Task: estimate the LDA result for CaCdOS [P63mc] (+1.5% uniaxial strain along [0001]).
Answer: electron effective mass 0.25 mₑ

Q: What does LDA give for CClN [Imm2]?
A: The electron effective mass is 1.03 mₑ.

Q: What does PBEsol give for ZrTi3O8 [Pm] (-2.4% uniaxial strain along [010])?
A: The electron effective mass is 3.80 mₑ.

Task: estimate the HSE06+D3(BJ) result for Bi₂Sr₃Se₄Te₂ [R3̄m, No. 166].
Answer: electron effective mass 0.19 mₑ

Task: estimate the LAK result for GaInCdGeN₄ [I4̄, No. 82] (-2% [100] uniaxial strain).
Answer: electron effective mass 0.14 mₑ

Q: What does r2SCAN+D3(BJ) give for Al₂LuMg₃N₃O₃ [C2/m, No. 12]?
A: The electron effective mass is 0.30 mₑ.

Q: What does PBEsol give for CsMg3CdBi3 [Pmm2]?
A: The electron effective mass is 0.06 mₑ.

Q: What does mTASK give for calcium telluride [R3̄m, No. 166]?
A: The electron effective mass is 1.34 mₑ.

Q: What does r2SCAN give for RuCaSrH₆ [F4̄3m, No. 216]?
A: The electron effective mass is 0.70 mₑ.

In the lab, SiO2 (amorphous) shows an electron mass of 0.5 m_e (film, tunnelling effective mass, thermally grown thin oxide, Fowler-Nordheim tunnelling).
Task: estimate the HSE06 result for silica [P6₃22, No. 182].
Answer: electron effective mass 0.57 mₑ

Q: What does MS1 give for zirconia [P4₂/nmc, No. 137] ([001]–[110] shear strain: +1.5%)?
A: The electron effective mass is 0.84 mₑ.

Task: estimate the PBEsol result for NaSeO4 [P-1].
Answer: electron effective mass 0.95 mₑ

Task: estimate the rVV10 result for CH₄N₂Se [P4̄2₁m, No. 113] (+3% equibiaxial strain in (001), other strain components zero) (remark: doubtful).
Answer: electron effective mass 1.76 mₑ

Q: What does PBEsol give for ScCsTe₂ [P6₃/mmc, No. 194] (lattice parameters set to RbScTe₂ values)?
A: The electron effective mass is 0.49 mₑ.

Q: What does TASK give for Zn₃CdSe₂Te₂ [Pmm2, No. 25]?
A: The electron effective mass is 0.15 mₑ.

Q: What does HSE06+D3(BJ) give for C₁₄H₆Br₂O₂ [P1̄, No. 2] (remark: doubtful)?
A: The electron effective mass is 2.87 mₑ.

Q: What does HSE06 give for PtSnS₄ [P2/m, No. 10]?
A: The electron effective mass is 0.51 mₑ.

Task: estimate the r2SCAN+D3(BJ) result for alpha-carbon tetrafluoride [C2/c, No. 15] (at 2 GPa).
Answer: electron effective mass 0.65 mₑ

Q: What does PBEsol give for SnZrSr₂O₆ [C2/m, No. 12]?
A: The electron effective mass is 0.51 mₑ.

Task: estimate the HSE06 result for Al₃In₂AsP₄ [R3m, No. 160] (+0.8% biaxial strain parallel to (0001)).
Answer: electron effective mass 0.35 mₑ

Task: estimate the PBEsol result for LaSn2BiO6 [R-3] (+1% uniaxial strain along [11-20]).
Answer: electron effective mass 0.97 mₑ

Task: estimate the r2SCAN result for BaSrYVO6 [I-4] (on the lattice of BaSrYTaO6) (remark: doubtful: two programs disagree under PBEsol).
Answer: electron effective mass 1.19 mₑ

Task: estimate the AM05 result for HfBaSb₂O₈ [P3̄m1, No. 164].
Answer: electron effective mass 0.43 mₑ

Task: estimate the HSE06 result for PtGeTe [Pca2₁, No. 29].
Answer: electron effective mass 0.41 mₑ